Simulation summary

[rev-vdW-DF2] reaction Al(N(CH3)2)2* + ZrCpCl3* → Al(N(CH3)2)2Cl* + ZrCpCl2* on Al-terminated D023-ZrAl3(110): Zr–Cl distance in the transition state, breaking bond = 2.60 Å, Al–Cl distance in the transition state, forming bond = 3.56 Å, TS imaginary mode frequency with a frozen slab (absolute value) = 19 cm⁻¹, Bader charge on the adsorbate in the transition state (net) = -1.83 e, ZPE difference between transition state and initial state = 0.00 eV